{"compound": "hydroxylated (101) face of α-cristobalite SiO₂ with 4.9 OH nm⁻² present as single silanols", "system": "band of the bend of OH bonded to Si (mixed with the Si-O stretch of OH bonded to Si; motion of the slab's own bonds; 3 modes per cell) at the reacting site before the step O-HfBr3* + H2O → O-HfBr2(OH)* + HBr (earlier: HfBr4 binds at O-H and loses Br as HBr), 1.6 nm² cell", "method": "r2SCAN+rVV10", "remark": "such values missed their lab check in r2SCAN+rVV10; less sure, as it couples to atoms that were held", "harmonic band position averaged over modes with intensities as weights [cm^-1]": 877, "harmonic band position after H → D exchange [cm^-1]": 700}
{"compound": "hydroxylated monoclinic HfO2(-111), with 2.3 terminal OH and 2.3 bridging OH per nm²", "system": "band of the O-H stretch of hydrogen-bonded OH bonded to two Hf (one mode per cell) at the reacting site before the step O-H* + InMe3 → O-InMe2* + CH4, 1.3 nm² cell", "method": "r2SCAN+rVV10", "remark": "such values missed their lab check in r2SCAN+rVV10", "harmonic frequency [cm^-1]": 3112, "harmonic band position after H → D exchange [cm^-1]": 2270}